First-principles data

[rev-vdW-DF2] OH-terminated α-cristobalite SiO2(101) with 4.9 single Si-OH groups per nm², band of the torsion of CH3 bonded to N (mixed with the skeletal bend at Hf bonded to three N and two O; skeletal bend at N bonded to two C and Hf; one mode per cell) at the reacting site after the step O-H* + HfCp(NMe2)3 → O-Hf(NMe2)3* + CpH, cell covering 1.6 square nanometres (remark: not checked against measurements; the product may have lower forms; less sure, as it couples to atoms that were held): infrared intensity per cell for polarization perpendicular to the surface = 3.5 km/mol